Calculated properties

Compound & Space group & System & Theory & Result \\
\hline
TbPdGe₂ & Immm & - & r2SCAN meta-GGA & volume 19 A^3/atom \\
NdIrAl₄Si₂ & P4/mmm & ISPIN = 1 & DFT (PBE) & ρ 5.69 g/cm3; DOS at the Fermi level 0.27 per eV per atom \\
monoclinic LiFeBO₃ & - & - & r2SCAN+U & heat of formation -2.2 eV/atom \\
Be5Ge3Si2N10 & P1 & - & DFT (PBE) & heat of formation -0.8 eV/atom \\